Simulation summary

SG4 predicts that SrMgRh2N2 in P4/mmm has a V/N of 16 A^3/atom.
HSE06 predicts that Ba3SrAsSe2I in Pm has a V/N of 37 A^3/atom.
MACE-MPA-0 (machine-learned potential) gives NbZrCGe in P-6m2 a V/N of 15 A^3/atom.
r²SCAN predicts that NbMoRuPt in Ama2 has a V/N of 16 A^3/atom.